{"formula": "γ-CsSnBr3", "xc": "LDA", "remark": "doubtful", "electron effective mass [m_e]": 0.64}